Computed values

Q: What does r2SCAN+rVV10 give for a full inhibitor layer of pyrrole (bound by pyrrole → C4H4N* + ½ H2) on pristine TiN(100) (3.9 molecules per nm² in a 1.78 nm² surface cell)?
A: The average carbon–titanium distance for the bonds that attach the adsorbate to the surface is 2.60 Å, the average nitrogen–titanium distance for the bonds that attach the adsorbate to the surface is 2.07 Å, the average total Bader charge of the largest chemisorbed fragment of a molecule is -0.59 e and the Δμ per cell vs. the uninhibited surface (positive for positive end outward) is -1.67 e Å.